Simulation summary

Formula & Symmetry & Theory & Result \\
\hline
MgZrGa2 & P4/mmm, no. 123 & r2SCAN meta-GGA & ε2^inter(3 eV) 19; ε2^inter(5 eV) 11 \\
SrCaPt2Ga4 & Amm2, no. 38 & r2SCAN meta-GGA & ε2^inter(0.5 eV) 45; ε2^inter(0.75 eV) 43; ε2^inter(1 eV) 28; ε2^inter(1.25 eV) 21; ε2^inter(1.5 eV) 23; ε2^inter(2 eV) 15 \\
Pd2Pt3Ga2 & C2/m, no. 12 & r2SCAN meta-GGA & ε2^inter(0.5 eV) 57; ε2^inter(0.75 eV) 47; ε2^inter(1 eV) 32; ε2^inter(1.25 eV) 27; ε2^inter(1.5 eV) 27; ε2^inter(2 eV) 21 \\
Mg3In2Bi & P4/mmm, no. 123 & r2SCAN meta-GGA & ε2^inter(0.5 eV) 63; ε2^inter(0.75 eV) 57; ε2^inter(1 eV) 39; ε2^inter(1.25 eV) 17; ε2^inter(1.5 eV) 14; ε2^inter(2 eV) 26 \\
Ca2Ir3ZnGa4 & P-4m2 & r2SCAN meta-GGA & ε2^inter(0.5 eV) 102; ε2^inter(0.75 eV) 70; ε2^inter(1 eV) 50; ε2^inter(1.25 eV) 31; ε2^inter(1.5 eV) 24; ε2^inter(2 eV) 15 \\
Ca2Pd3Zn & R-3m & r2SCAN meta-GGA & ε2^inter(0.5 eV) 35; ε2^inter(0.75 eV) 46; ε2^inter(1 eV) 34; ε2^inter(1.25 eV) 31; ε2^inter(1.5 eV) 29; ε2^inter(2 eV) 14 \\
ScHf2NbN4 & P2/m, no. 10 & r2SCAN meta-GGA & ε2^inter(3 eV) 2.4; ε2^inter(5 eV) 3.6 \\
Sc2AgAu2 & P4/mbm & r2SCAN meta-GGA & ε2^inter(3 eV) 8.1; ε2^inter(5 eV) 8.0 \\